First-principles data

formula, space group, case, theory, remark, result
SiC, "F-43m, No. 216", "V_C at the C core of the 30° Shockley partial dislocation, Burgers vector 1/6⟨112⟩, line along ⟨110⟩, glide plane (111), core structure: glide set, with its core atoms paired along the line, one defect per 12.3 Å of line", dielectric-dependent r2SCAN hybrid on r2SCAN geometries, the same calculation in r2SCAN missed its lab check in Si, "binding energy to the dislocation (positive = attractive) for a mid-gap Fermi level, charge state +1 at the core and +2 in the bulk 2.72 eV"
Si, "Fd-3m, No. 227", "interstitial Cl at the Frank partial of vacancy type, Burgers vector 1/3⟨111⟩, line along ⟨110⟩, fault plane (111), core structure: 5/7 ring, with every atom fourfold, one defect per 15.4 Å of line", HSE06 on r2SCAN geometries, the same calculation in r2SCAN missed its lab check, binding energy to the dislocation (positive = attractive) at a Fermi level 0.17 eV above the VBM 2.21 eV; binding energy to the dislocation (positive = attractive) at a Fermi level 0.92 eV above the VBM 2.47 eV